## Zr₃Ir₂CuAl₃ (No. 189)
PET-MAD-S 1.6 (machine-learned potential) results
C44: 107.0 GPa
ν_VRH: 0.297
polycrystalline longitudinal sound velocity: 5.150 km s⁻¹
vt (polycrystal): 2.766 km s⁻¹
elastic Debye temperature θD: 357.5 K